Formula; Space group; System; Method; Result
Cr1 Rh2 S4; Fd-3m; -; r2SCAN; "density of states within about 0.4 eV of the Fermi level 0.600 states/eV per atom; largest spin moment on one atom 3.497 μB"
Ir1 Mn1 Pt6; I4/mmm; +2.4% biaxial strain in the (001) plane, other dimensions held; HSE06; "density of states within about 0.4 eV of the Fermi level 0.679 states/eV per atom; spin polarisation near the Fermi level -3.59 %; largest spin moment on one atom 4.551 μB"